Calculated properties

Crystal; Symmetry; Theory; Mean Ge–neighbor distance (4 nearest neighbors) [Å]; Mean C–neighbor distance (4 nearest neighbors) [Å]
monoclinic Sn₂Si₂Ge₃C; #8; DFT (PBE); 2.469; 2.177